DFT results

- As2SeSiY4(100) surface in No. 119, 8.6 Å thick layer: r2SCAN surface energy σ 0.74 J/m²
- AuGa2 in No. 139, Sn substitutional on Ga (SnGa), doped at 1 in 16, biaxially strained by -1% in the (001) plane: SCAN+rVV10 (remark: doubtful: it includes the strain energy of another functional's geometry) ΔE_sub 0.34 eV
- CuIn4Pd2 in No. 166, neutral In vacancy (VIn) (6-fold site), cell size N_atoms = 28: LDA average DOS within approximately ±0.4 eV of the Fermi level 0.445 states/eV per atom
- IrNaS2 in No. 166, As substitutional on S (AsS), 1/26 substitution: r2SCAN computed widest gap in the density of states around E_F 1.024 eV, computed E_LUMO − E_HOMO 0.115 eV